DFT results

crystal, space group, functional, remark, enthalpy of formation [eV per atom]
O₆Pb₂SnTi, "Pmm2, No. 25", LDA, doubtful: it includes the strain energy of another functional's geometry, -2.05